Simulation summary

| Compound | Symmetry | Case | Method | Remark | Total magnetic moment per atom [Bohr magnetons per atom] |
|---|---|---|---|---|---|
| FeIr7 | No. 225 | - | r2SCAN+rVV10 | not the ground state | 0.53 |
| Ru3CoNi2 | No. 47 | keeping the Fe3CoNi2 lattice | r2SCAN | - | 0.37 |
| CrIr3 | Pm-3m | - | HSE06 | doubtful | 0.37 |
| Sc6AlFeO2 | No. 225 | - | PBEsol | - | 0.22 |
| Hf2CrMn2Fe | No. 12 | - | rVV10 | doubtful | 0.50 |
| B2 NiMn | - | ε = +4.5% along [001], all other strain components zero | r2SCAN | - | 2.41 |
| Mn5Si | No. 65 | pressurized to 4 GPa | AM05 | - | 0.51 |
| tetracobalt nitride | No. 221 | biaxially strained by +3% in the (111) plane | r2SCAN+SOC | - | 1.35 |